1. Ge4SSe2Te in I-42m, no. 121: LAK (remark: doubtful: it includes the strain energy of another functional's geometry) formation energy from the elements 0.20 eV atom⁻¹
2. Al4Co2RhRu in I4/mmm, no. 139: GGA-PBEsol formation energy from the elements -0.75 eV atom⁻¹